{"compound": "gaseous TeMePh⁺", "system": "doublet, cation of: methyl(phenyl)tellurium", "method": "ωB97X-D3(BJ)", "shortest Te–C bond length (central atom to ligand) [Å]": 2.032, "largest Te–C separation between centre and ligand [Å]": 2.097, "angle subtended at Te by two C atoms [degrees]": 100}